| formula | space group | case | method | remark | result |
|---|---|---|---|---|---|
| pristine monoclinic HfO2(001) | - | F atom (bonded to Si) of intact adsorbed SiF4, adsorbed at a surface density of 0.95 × 10¹⁴ per cm² | HSE06 ΔSCF on r2SCAN+rVV10 geometries | its lab check passed, but had no case like this; the surface is metastable, as it has a lower form; at best metastable, as a reacted form is lower; a bond of the surface opens | F 1s binding energy (referenced to the vacuum level of the adsorbate-free surface, calibrated to one measured line) 692.77 eV |
| α-cristobalite SiO2(101) with 4.9 single silanols per nm² | - | reaction O-AlMe2* + glycol → O-AlMe(OCH2CH2OH)* + CH4 (co-reactant's ligand exchange; following O-H* + AlMe3 → O-AlMe2* + CH4; the grafted Al is bonded to one O and one OH of the surface), 1.63 nm² cell | HSE06-D3(BJ)//r2SCAN+rVV10 | not checked against measurements; includes a rearrangement of the surface | reactant adsorption energy (negative if bound) -1.24 eV |
| alpha-quartz GeO2 | - | N-Al pair (NO–AlGe), charge 0, spin 1, about C1 symmetry, nucleus: O with 1 Al at 1.71 Å and 1 Ge at 1.71 Å, 2.82 Å from the atom with the most spin | DFT-HSE06 | - | atomic p spin population ρ_p (PAW sphere) 0.021 electrons |
| cubic W | #229 | substitutional S (W site) at the mixed-character 1/2⟨111⟩ dislocation with 71° between line and Burgers vector, b = 1/2⟨111⟩, line direction ⟨111⟩, slip plane (110), defect spacing of 8.2 Å along the line | DFT-PBEsol | the same calculation in r2SCAN missed its lab check | dislocation binding energy E_b (E_b > 0 means attraction) 2.15 eV |
| alpha-Al2O3 | R-3c | La on Al's site next to interstitial Cu, charge 0, spin 1/2, about C1 symmetry, nucleus: O with 4 Al at 1.85 to 1.99 Å, 2.4 Å from the atom with the most spin | PBEsol on HSE06 geometries | this charge is never the stable one | a_iso(¹⁷O) -68.1 MHz; anisotropic ¹⁷O hyperfine coupling constant b (A∥ = a + 2b) -7.45 MHz; quadrupolar coupling constant χ of oxygen-17 2.08 MHz; net spin within the atom's Voronoi cell 0.055 electrons |
| Ga-Zn-O in the amorphous phase (Ga:Zn at. ratio 1:2) | - | Ga atom (bonded to 5 O; 3.47 Å from the defect) at an O vacancy (charge +2; the missing O was bonded to 4 Zn; nearest metals Zn at 2.4 Å, Zn at 2.5 Å, Zn at 2.7 Å, Zn at 2.8 Å and Zn at 3.2 Å) | LAK on r2SCAN geometries | such values missed their lab check; a learned potential made the glass; the sign means little, as η is near 1 | ⁷¹Ga quadrupole coupling constant (C_Q) 18.7 MHz |
| (Mg, Zr)-codoped wurtzite AlN (25% and 25% of cation sites, respectively) with the dopants ordered into continuous columns parallel to c | - | unstressed, Al24Mg12Zr12N48 simulation cell, polarization switching of 48 f.u. along the lowest unconstrained path identified | DFT-r2SCAN | not checked against measurements | ferroelectric switching energy barrier 50.2 meV per formula unit |
| MgAl2O4 spinel | - | Pd atom occupying an Al lattice site (PdAl), Δμ_i = 0 for all elements, relative to the elemental phases | r2SCAN with HSE06 band edges | not checked against measurements | ΔH_f (E_F = E_VBM + E_g/2) 7.82 eV; q minimizing the formation energy E_f(q) at E_F = E_g/2 above the VBM 0.00 e |
| amorphous indium gallium zinc oxide with an atomic ratio of In:Ga:Zn = 1:4:1 | - | O atom (bonded to 3 Ga; to 3 Ga and 1 Zn without the defect; 1.74 Å from the defect) at interstitial H (charge +1; as a hydroxyl; nearest metals Zn at 2.5 Å, Ga at 2.6 Å, In at 2.6 Å, Ga at 2.8 Å and Ga at 2.8 Å) | DFT-r2SCAN | such values missed their lab check; a learned potential made the glass; includes a lasting rearrangement of the glass | ¹⁷O quadrupolar coupling constant C_Q -3.91 MHz; asymmetry parameter of the nuclear quadrupole interaction 0.83 |
| a shorted capacitor of tetragonal (P4mm) PbTiO3 (001) between Co-ended CoAl(001) electrodes | - | 16 cation planes thick, ending in TiO2 below and PbO above, CsCl-type CoAl strained to fit the film, abrupt single-domain model, polarized toward the top interface | spin-polarized r2SCAN+rVV10 on geometries relaxed without spin | the same calculation in HSE06 missed its lab check; carriers spilled into the film in r2SCAN+rVV10, so barriers and fields reflect a pinned band edge, not the interface | n-type Schottky barrier with polarisation pointing away from the interface 0.89 eV; n-type Schottky barrier with polarisation pointing towards the interface -0.19 eV; Φ_p (P pointing away from the interface) 1.11 eV; hole Schottky barrier height with polarization pointing toward the interface 2.19 eV |
| wurtzite BeO | P63mc | B on Be's site next to B on Be's site, in its lowest form at each charge | DD-r2SCAN | not checked against measurements | minimum principal component of the elastic dipole tensor, charge state -1, Fermi level at the valence band maximum (positive for expansion) -0.9 eV; intermediate principal value of the elastic dipole tensor (positive = expansive) for charge state -1, Fermi level at the VBM 11.1 eV; maximum eigenvalue of the elastic dipole tensor P_ij for q = -1 and E_F = E_VBM (positive = expansive) 26.2 eV |
| gaseous OsOCl3 | - | name: trichlorooxoosmium | G0W0@ωB97X-D3(BJ)//ωB97X-D3(BJ) | not checked against measurements | binding energy of occupied level 7, counted from the highest, with levels of like energy grouped 13.4 eV; binding energy of occupied level 8, counted from the highest, with levels of like energy grouped 14.0 eV; binding energy of occupied level 9, counted from the highest, with levels of like energy grouped 14.3 eV; binding energy of occupied level 10, counted from the highest, with levels of like energy grouped 14.5 eV; binding energy of occupied level 11, counted from the highest, with levels of like energy grouped 14.8 eV; binding energy of occupied level 12, counted from the highest, with levels of like energy grouped 15.0 eV |
| F-covered AlN(0001), θ = 0.75 per top Al atom | - | recoil ejection of Al from the surface, Al launched straight out along the surface normal, E_recoil = 18.23 eV, 3×Al-N + 2×Al-F bonds, 1.69 Å under the highest atom, A = 1.00 nm², T = 0 K, one run | r2SCAN molecular dynamics | - | local magnetic moment in the atomic spheres of the Al at 4.78 fs 0.00 μB; local magnetic moment in the atomic spheres of the Al at 9.96 fs 0.00 μB; local magnetic moment in the atomic spheres of the Al at 14.83 fs 0.24 μB; local magnetic moment in the atomic spheres of the Al at 21.13 fs 0.29 μB; local magnetic moment in the atomic spheres of the Al at 26.78 fs 0.11 μB; local magnetic moment in the atomic spheres of the Al at 34.02 fs 0.00 μB |
| hydrolysis of the Ge–Si bond in the SiGe cluster model Ge(SiH3)(OH)2-SiH3 by H2O in aqueous solution | - | without additional explicit water molecules, etchant 1 mol L⁻¹, direct path (no adduct) | ωB97M-V/SMD//B3LYP-D4 | this method missed its lab check | Gibbs free energy of the reactant complex relative to the separated reactants at 25 °C 11.3 kJ/mol; free energy of activation (ΔG‡) measured from the separate reactants for Ge-Si bond rupture accompanied by Ge-O bond formation and hydrogen transfer at 25 °C 180.3 kJ/mol; relative free energy of the product complex (PC) at 25 °C, with the sum of the isolated reactants set to zero -17.1 kJ/mol |
| reaction Hdmap* → dmap* + H* on Al-terminated Ni2Al3(10-11) | - | Hdmap: 1-dimethylamino-2-propanol, dmap: 1-dimethylamino-2-propoxide | harmonic transition-state theory on r2SCAN+rVV10//rev-vdW-DF2 | the same calculation in rev-vdW-DF2 missed its lab check on barriers | log10 k_fwd (s⁻¹) at 200 °C 11.4; log10 k_fwd (s⁻¹) at 300 °C 11.7; log10 k_fwd (s⁻¹) at 400 °C 11.9; base-10 logarithm of the per-site reverse rate constant in s⁻¹ at 300 °C and unit coverages -4.6; log10 of the reactive sticking coefficient at 300 °C 0.0 |
| Re_4 cluster on 1L-MoTe2 | - | lowest-energy structure found, unreacted with the surface | r2SCAN+rVV10 | this method missed its lab check; an atom lies within the surface; includes the cost of raising sunken adatoms to the surface; rests on an intact structure that is metastable against reacting with the surface | energy per atom to break the cluster up completely into isolated adatoms on the surface -0.73 eV; detachment energy of one atom to an isolated adatom 0.88 eV |
| monoclinic HfO2(001) slab supported on non-crystalline SiO2 | - | Hf atom (bonded to 5 O at 1.96 to 2.17 Å; 6.1 Å from the defect's centre; 1.2 Å into the monoclinic HfO2 from the interface) at an O vacancy with added 2 H (charge +4; 0.5 Å into the amorphous SiO2 from the interface) in a stack | r2SCAN ΔSCF on HSE06 geometries | atoms' shifts narrowly missed their lab check; one small model of the interface; atoms move off their sites; the passivant doesn't stay bonded at the defect; a final state kept from drawing electrons into an empty level; the frozen core made Hf's shifts 21% too large in test molecules | Hf 4f core-level shift relative to the mean binding energy inside the defect-free monoclinic HfO2 1.51 eV |
| interstitial oxygen near the SiO2-on-Si0.5Ge0.5(001) interface, Si0.5Ge0.5 strained to Si | - | d = 0.3 Å from interface 1 into a-SiO2, bonding: 2 Si (q = 0), 2 Si (q = -2) | DFT-HSE06 | one site in one model; its rebonding leaves an atom further out short of a bond | net spin polarization N↑ − N↓ in charge state -2 0.00 μB; minimum bond length at the O atom (O–Si bond), charge state -2 1.624 Å; IAO atomic charge of O for the defect in charge state -2 -0.93 e |
| O/Cu(111) at a coverage of 9.1 atoms/nm² | - | recoil ejection of Cu from the surface, Cu launched straight out along the surface normal, E_recoil = 7.825 eV, 6×Cu-Cu + 2×Cu-O bonds, 0.75 Å under the highest atom, A = 0.66 nm², T = 0 K, one run | r2SCAN molecular dynamics | may be off, as the trajectory didn't conserve energy well | ΔPE at 10.52 fs 0.73 eV; ΔPE at 22.64 fs 1.74 eV; ΔPE at 36.05 fs 3.02 eV; ΔPE at 48.67 fs 3.97 eV; ΔPE at 66.07 fs 4.67 eV; ΔPE at 87.07 fs 5.41 eV |
| CH3CH2OH* → CH2CH2OH* + H* on Ru(0001) precovered with 0.6 cymene nm⁻² | - | 1.59 nm² cell, cymene: p-cymene | optB88-vdW//rev-vdW-DF2 | the same calculation in rev-vdW-DF2 missed its lab check on clean surfaces' barriers; the clean surface's cell may differ in width | change in transition-state energy from the clean surface, with both energies relative to the gas 0.13 eV |
| amorphous In-Ga-Zn oxide (In:Ga:Zn = 3:1:1) | - | Ga atom (bonded to 5 O; 3.92 Å from the defect) at interstitial H (charge -1; as H on metal; nearest metals In at 1.8 Å, In at 2.0 Å, Ga at 3.2 Å, Zn at 3.3 Å and Ga at 3.5 Å) | DFT-r2SCAN | such values missed their lab check; a learned potential made the glass; usually not the lowest form at this charge | ⁷¹Ga quadrupole coupling constant (C_Q) -20.8 MHz; asymmetry parameter of the nuclear quadrupole interaction 0.58 |
| the reaction Pt(CH2CHCH2)2* + O* → Pt(CH2CHCH2)(CH2CHCH)* + OH* on Pt(111) | - | - | harmonic transition-state theory on r2SCAN+rVV10//rev-vdW-DF2 | the same calculation in rev-vdW-DF2 missed its lab check on barriers | lg(k_f/s⁻¹) at 200 °C, site-normalised, unit coverages -0.8; lg(k_f/s⁻¹) at 300 °C, site-normalised, unit coverages 1.8; lg(k_f/s⁻¹) at 400 °C, site-normalised, unit coverages 3.6; base-10 logarithm of the per-site reverse rate constant in s⁻¹ at 300 °C and unit coverages 0.8 |
| beta-Ga2O3 | - | H-C pair (H_i–C_O), O sublattice position coordinated by 3 Ga atoms, mean separation 1.91 Å, total spin magnetization 0 μB (charge state +1), 1 μB (charge state 0), metastable state of the +1 defect | DFT-r2SCAN | a lower electronic state was found; one charge is never the lowest (negative U); one vibration describes it poorly; such values missed their lab check | Huang-Rhys parameter for charge state +1, from the relaxed geometry of charge state 0 25; effective harmonic phonon energy of the q = +1 potential energy curve in the +1/0 configuration coordinate diagram 77 meV; effective harmonic phonon energy of the q = 0 potential energy curve in the +1/0 configuration coordinate diagram 61 meV |
| gas-phase ligand-exchange reaction WBr5 + TiCl4 → WBr4Cl + TiBrCl3 | - | - | ωB97X-D3(BJ) | - | transition-state entropy at 298 K and 1 bar (relative to the separated reactants, doublet path, step 1 of 2) -172.5 J/(mol K); zero-point contribution to the transition-state enthalpy (relative to the separated reactants, doublet path, step 1 of 2) 1.4 kJ/mol |
| amorphous InGaZnO4 of low density (4.75 g/cm³) | - | O atom (neighbours Zn at 1.89 Å (which has 4 O), Zn at 1.99 Å (4 O), Zn at 2.01 Å (4 O), In at 2.21 Å (5 O); 3.47 Å from the defect) at an O vacancy holding one H (charge 0; as H on metal; the missing O was bonded to 3 In; nearest metals In at 1.8 Å, In at 2.0 Å, In at 2.2 Å, Zn at 3.1 Å and Zn at 3.3 Å) | LAK on r2SCAN geometries | a learned potential made the glass; it may ionize in a larger cell; this form is never the stable one in HSE06 | s-orbital spin population in the atom's PAW sphere 0.004 electrons; p-electron spin moment of the atom within its PAW sphere 0.034 electrons |
| amorphous indium gallium zinc oxide with an atomic ratio of In:Ga:Zn = 3:2:1 | - | Ga atom (bonded to 4 O; 2.73 Å from the defect) at interstitial H (charge +1; as a hydroxyl; nearest metals Ga at 2.4 Å, In at 2.6 Å, Ga at 2.7 Å, Ga at 2.7 Å and In at 3.2 Å) | DFT-r2SCAN | such values missed their lab check; a learned potential made the glass | ⁷¹Ga quadrupole coupling constant (C_Q) -26.9 MHz; asymmetry parameter of the nuclear quadrupole interaction 0.55 |
| bilayer of GaSe-type GaInS2 (S-Ga-In-S from the bottom) on ZrS2 in AbC BaaB stacking | - | stacking sequence read from the bottom up, capital letters denote anions, lattice-matched by strain | r2SCAN+rVV10 | not checked against measurements | calculated bandgap 1.1 eV |
| 2H-WSe2 | - | H-Nb pair (H_i–Nb_W), 2H polytype, at the measured lattice, charge 0, atom: Se with 2 W at 2.53 Å and 1 Nb at 2.55 Å, 2.6 Å from the defect | DFT-r2SCAN | - | ground-state Bader charge of Se -0.60 e; Δq_Bader(Se) relative to the pristine bulk -0.06 e |
| SiH2(OH)–SbH2 cluster model of Sb-doped silicon with its Si–Sb bond cleaved by NH2O⁻ in aqueous solution | - | 3 additional explicit H₂O, etchant at 1 mol L⁻¹, associative reaction path | PBE0-D3(BJ)/SMD//B3LYP-D4 | this method missed its lab check; the change with temperature is unreliable | log10 of the per-bond transition state theory rate in s⁻¹ at 80 °C in 1 M etchant 7.1 |
| gaseous SnHI | - | name: hydridoiodotin | binary-encounter-Bethe (BEB) theory on G0W0 levels//ωB97X-D3(BJ) | not checked against measurements | Maxwell-averaged electron ionisation rate coefficient ⟨σv⟩ at T_e = 2 eV 8.5e-16 m³/s; Maxwell-averaged electron ionisation rate coefficient ⟨σv⟩ at T_e = 3 eV 5.5e-15 m³/s; Maxwell-averaged electron ionisation rate coefficient ⟨σv⟩ at T_e = 5 eV 2.8e-14 m³/s; Maxwell-averaged electron ionisation rate coefficient ⟨σv⟩ at T_e = 10 eV 1.1e-13 m³/s |
| HfH(NH)F* → HfH(NH)* + F* on Hf/N-terminated HfN(100) | - | - | r2SCAN+rVV10//rev-vdW-DF2 | this method puts whole depositions too far uphill | reaction energy E_rxn, non-interacting separate adsorbates 0.33 eV |
| ZrClI3 + HI → ZrI4 + HCl (gas-phase protonolysis) | - | - | transition-state theory with Eckart tunneling on CCSD(T)//ωB97X-D3(BJ) | the same calculation in ωB97M-V missed its lab check on rates; its basis overbinds saddles with such heavy atoms, so the barrier is probably too low | base-10 logarithm of the limiting high-pressure rate constant k_∞ in cm³ molecule⁻¹ s⁻¹ at 100 °C -18.6; base-10 logarithm of the limiting high-pressure rate constant k_∞ in cm³ molecule⁻¹ s⁻¹ at 200 °C -17.5; base-10 logarithm of the limiting high-pressure rate constant k_∞ in cm³ molecule⁻¹ s⁻¹ at 300 °C -16.7; base-10 logarithm of the limiting high-pressure rate constant k_∞ in cm³ molecule⁻¹ s⁻¹ at 400 °C -16.2 |